We ran LDA on Na6SbBi (P-6m2, #187) (remark: doubtful: it includes the strain energy of another functional's geometry) and found that its formation energy is -0.4 eV per atom.
When NbTi3O8 (C222) is calculated with PBEsol, the formation energy is -3.0 eV per atom.
When the strontium gallium oxide SrGa2O4 (Cc, #9) is calculated with PBE (remark: doubtful: it includes the strain energy of another functional's geometry), the formation energy is -2.2 eV per atom.
When SnAsBr (P3m1, #156) is calculated with TPSS (remark: doubtful: it includes the strain energy of another functional's geometry), the formation energy is -0.2 eV per atom.